compound	case	method	remark	result
β-ZrF4(100)	reaction Zr* + 4 F* + 2 HI(g) → Zr vacancy + ZrF2I2(g) + 2 HF(g) at a top Zr atom (originally bonded to 6 F), 1.54 nm² cell	HSE06-D3(BJ)//r2SCAN+rVV10	r2SCAN+rVV10 missed its lab check on which materials etch	ΔE_rxn per atom removed (overall reaction) 3.54 eV
amorphous InGaZnO4 (cooled at 270 K/ps)	O atom (of a hydroxyl; neighbours Ga at 1.87 Å (which has 4 O), In at 2.14 Å (6 O); H at 1.022 Å; 1.02 Å from the defect) at interstitial H (charge +1; as a hydroxyl; nearest metals Ga at 2.3 Å, Zn at 2.5 Å, Zn at 2.7 Å, In at 2.8 Å and In at 3.5 Å)	r²SCAN	not checked against measurements; a learned potential made the glass; includes a lasting rearrangement of the glass; without the cell's charged background, about 0.2 eV higher per unit of positive charge; with the core hole its sign may differ	initial-state chemical shift of the O 1s binding energy from its mean in the defect-free film 0.30 eV; initial-state O 1s core-level shift (CLS) from the same atom's binding energy in the pristine structure 1.08 eV
surface reaction IrI* → Ir* + I* on the Al/Ir-terminated IrAl(110) surface	-	rev-vdW-DF2	-	Ir-I bond length in the transition state (breaking bond) 3.92 angstrom; ν‡ (magnitude of the imaginary frequency, fixed slab) 12 cm^-1; net QTAIM charge on the adsorbate in the transition state -1.43 e; zero-point vibrational energy correction to the forward reaction barrier -0.01 eV
a regular Al-O bond near the interface of amorphous Al2O3 on amorphous InGaZn4O7	2.9 Å into the amorphous Al2O3 from interface 1, total charge 0, reaction: Al-O + H2O → Al-OH + H-O	r2SCAN+rVV10	one path at one site in one model; the bonds that change differ from those named; not checked against measurements	ΔEIS vs. neutral site + H2O(g) 0.01 eV; final-state energy on the reaction path, measured from the unreacted neutral site and isolated H2O 0.46 eV